- SnSi8C (Cm): r²SCAN shortest distance between two atoms 1.914 Å
- aluminium trichloride (AlCl3) (R-3, rhombohedral): GW (G0W0@PBE) computed band gap 8.15 eV
- AuSn4, (010) slab, around 12 angstroms thick, outermost tin swapped out for antimony: GGA-PBEsol (remark: doubtful) density of states within about 0.2 eV of the Fermi level 0.673 states/eV per atom
- Cu2TlAlS4 (I-4): r²SCAN density 5.001 g/cm³, mean distance to the nearest neighbour 2.319 Å, lattice constant a 5.449 Å, lattice constant c 10.89 Å, mean distance from Cu to its 4 nearest neighbours 2.311 Å
- Nb3SiN (Cmcm, orthorhombic): GGA-PBEsol lowest optical phonon at the zone centre (negative if imaginary) 123.1 cm⁻¹
- KFeAgF6 (C2, monoclinic): GGA-PBEsol bulk modulus 25 GPa
- BaIrSbO6 (P312), (11-20) surface, 5.3 Å film: r²SCAN+D3(BJ) ionization energy 5.59 eV
- Mg2Ga3AlO8 (C2/m, monoclinic), neutral missing Ga atom (6-fold site), cell size N_atoms = 28: LDA+SOC net spin moment of the cell 3 μB, largest spin moment on one atom 0.472 μB, largest orbital moment on one atom, in size 0.003 μB